Computed values

We ran PET-OMat-S (machine-learned potential) on PtBi (platinum monobismuthide) (space group P63/mmc) (on the lattice of PtSb) and found that its shear modulus (Hill average) is 31.46 GPa, its Young's modulus (Hill average) is 88.67 GPa, its elastic constant C11 is 196.7 GPa, its elastic constant C12 is 158.8 GPa, its elastic constant C13 is 135.6 GPa and its elastic constant C33 is 212.3 GPa.